First-principles data

Q: What does HSE06 give for scheelite-type ScVO4 [I41/a]?
A: The unit-cell parameter a is 4.848 Å, the unit cell dimension c is 10.65 Å, the density ρ is 4.241 g/cm³, the average nearest-neighbor distance ⟨d$_{NN}$⟩ is 1.797 Å and the average distance from Sc to its 8 nearest neighbors is 2.235 Å.
When ScVO4 (I41/amd) is measured, the density is 3600 kg/m³.